Calculated properties

We ran DD-r2SCAN on Al on Hf's site next to Al on Hf's site in monoclinic HfO2 in P21/c (net spin 2 μB at charge +2 and 1 μB at charge +1) (remark: the same atoms are lower as another defect; the host also self-traps holes; from an extrapolated curve; such barriers missed their lab check, and real ones can be far lower) and found that its ΔEb for hole capture, q = +1 (classical, from potential energy curves along the configuration coordinate) is 0.06 eV and its Marcus barrier for valence-band hole capture by the +1 charge state is 0.06 eV.
When monoclinic P21/c HfO2 with 12.5% cation-site Y doping and 3.12% of O sites vacant for charge compensation (epitaxially strained to the (001) plane of the polar phase at -2% biaxial strain, in its own lowest-energy orientation, single Hf28Y4O62 SQS) is calculated with r²SCAN (remark: not checked against measurements), the relative energy with respect to the ferroelectric Pca2_1 film is -19.3 meV per formula unit.
When a C atom (in a molecule with no bond to the surface; bonded to 3 H and N; one of 4 alike) of intact adsorbed Zr(NEtMe)4 on a-SiO2 functionalized with OH at 4.1 groups/nm² (adsorption density 0.69 nm⁻²) is calculated with PBEsol ΔSCF on r2SCAN+rVV10 geometries (remark: not checked against measurements; one small patch, and a learned potential made the glass; the surface is metastable, as it has a lower form; at best metastable, as a reacted form is lower), the C 1s core-level shift (CLS) vs. gas-phase Zr(NEtMe)4 C bonded to 3 H and N, mean of 4 alike atoms is 0.22 eV.
We ran r²SCAN on B on Si's site next to Ti on Si's site in beta-Si3N4 in P63/m (charge -1) and found that its Q_Si (Bader, single atom at r = 3.1 Å from the defect centre) is 3.08 e, its Q_Si (Bader, single atom at r = 3.2 Å from the defect centre) is 3.08 e, its average Bader charge of 2 Si atoms 3.4 Å from the defect center is 3.09 e, its Q_N (Bader, single atom at r = 3.6 Å from the defect centre) is -2.32 e and its average Bader charge of 2 Si atoms 4.2 Å from the defect center is 3.08 e.
We ran optB88-vdW//rev-vdW-DF2 on Sc(Me-amd)3 adsorbed on Al/Sc-terminated Al3Sc(111) precovered with 6.9 CH3 per nm² (2.03 nm² cell, Me-amd: N,N'-dimethylacetamidinate) (remark: a rough estimate, and no saddle; the path's top lies elsewhere) and found that its energy cost of forcing the molecule through the layer, with respect to the gas is 0.87 eV.
We ran transition-state theory on RPBE with r2SCAN+rVV10's prefactor on a single Ag adatom at a square-microfacet (A-type) step on the Al(111) surface (remark: the same calculation in r2SCAN+rVV10 missed its lab check on barriers) and found that its adatom jump rate per path on the terrace at 25 °C is 4.2e+10 s⁻¹.
We ran DD-PBE0 on HSE06 geometries on the Bi_Si–Zn_Si complex in c-elemental silicon (charge 0, spin 1/2, about Cs symmetry, nucleus: Bi with 3 Si at 2.61 to 2.63 Å and 1 Zn at 2.66 Å, part of the defect, 3.82 Å from the atom with the most spin) (remark: probably depends on the cell's size) and found that its net spin within the atom's Voronoi cell is 0.009 electrons.
We ran LAK on r2SCAN geometries on an In atom (bonded to 7 O; 3.67 Å from the defect) at interstitial H (charge -1; as H on metal; nearest metals In at 1.8 Å, In at 1.9 Å, Zn at 2.7 Å, Zn at 3.0 Å and In at 3.2 Å) in amorphous In-Ga-Zn oxide (In:Ga:Zn = 2:1:1) (remark: such values missed their lab check, which had only other elements; a learned potential made the glass; usually not the lowest form at this charge) and found that its C_Q (e²qQ/h) of ¹¹⁵In is 238 MHz.
We ran LAK on r2SCAN geometries on an In atom (bonded to 5 O and 1 H; to 6 O without the defect; 2.04 Å from the defect) at an O vacancy holding one H (charge -1; as H on metal; the missing O was bonded to 3 In and 1 Zn; nearest metals In at 2.2 Å, In at 2.2 Å, Zn at 2.3 Å, In at 2.3 Å and In at 3.1 Å) in non-crystalline In-Zn oxide of metal composition In:Zn = 1:2 (remark: such values missed their lab check, which had only other elements; a learned potential made the glass; it may ionize in a larger cell; metals trap two of the electrons, and in HSE06 such forms are almost never as stable as charge +1) and found that its C_Q (e²qQ/h) of ¹¹⁵In is -280 MHz.
We ran r2SCAN+rVV10//rev-vdW-DF2 on the reaction cyclo[C(CH3)CH2CH2CH2CH2]* → cyclo[C(CH3)CH2CH2CH2CH]* + H* on Ir(100) (remark: not checked against measurements) and found that its reaction energy relative to isolated adsorbed species, without coadsorbate interactions is -0.85 eV.
We ran ωB97M-V with measured sublimation enthalpies and rev-vdW-DF2's formation energy of the solid on the reaction Ti(N(CH3)2)4(g) + 2 SiH4(g) → TiSi2(s) + 2 HN(CH3)2(g) + 2 CH3NCH2(g) + 4 H2(g) (remark: this method missed its lab check) and found that its reaction enthalpy ΔH at T = 298 K is 1.18 eV.
We ran PBEsol ΔSCF on r2SCAN+rVV10 geometries on a C atom (in C2H5; bonded to 2 H and C, and to 2 Cu of the surface) of the adsorbed product of the step ZnEt* → Zn* + Et* (earlier: ZnEt2 dissociates at its bond to Et) on clean Cu(111) (adsorption density 1.14 nm⁻²) (remark: its lab check passed, but had no case like this; the product may have lower forms) and found that its EB(C 1s) (EF = 0, calibrated to one experimental line) is 283.65 eV.
We ran RPBE on the CsCl-type RuAl Σ3 (111)[1-10] symmetric tilt boundary with Mg replacing Al (with 1.62 solute atoms per square nanometre) (remark: not checked against measurements) and found that its segregation energy at the most favorable site relative to the corresponding bulk RuAl site, negative if segregating is -0.96 eV.
We ran PBEsol on monoclinic (P21/c) HfO2 with La on 6.25% of the cation sites and W on 3.12% of the cation sites (stress-free, one quasi-random Hf29La2WO64 cell) (remark: not checked against measurements) and found that its one third of the trace of the optical dielectric tensor is 5.04.
When Mo_Ge in Ge4SeS3 in P-1, no. 2 (ordered alloy, site 2i, nearest neighbors S ×3, mean distance 2.44 Å, μ set to pure-element values) is calculated with rev-vdW-DF2 with HSE06 band edges (remark: not checked against measurements), the defect formation energy with EF halfway between the VBM and CBM is 1.49 eV and the stable charge state q at midgap EF is 0.00 e.
We ran rev-vdW-DF2//r2SCAN+rVV10 on the removal of one surface atom as RuI3(g) on I-covered Ru(0001) at a coverage of 5.3 I atoms/nm², starting from the clean surface (0.76 nm² supercell) (remark: not checked against measurements; an upper bound) and found that its lowest removal energy found among the sites, with any ligands supplied by the surface is 10.82 eV.